compound	space group	method	result
SrCaPd10	Pmmm	DFT (r2SCAN)	partial DOS of Sr 4d states at E_F per eV and Sr atom 0.19; partial DOS of Ca 3d states at E_F per eV and Ca atom 0.14; partial DOS of Pd 4d states at E_F per eV and Pd atom 0.90
ZrNiPd2	No. 123	DFT (r2SCAN)	partial DOS of Zr 4d states at E_F per eV and Zr atom 0.46; partial DOS of Ni 3d states at E_F per eV and Ni atom 0.13; partial DOS of Pd 4d states at E_F per eV and Pd atom 0.048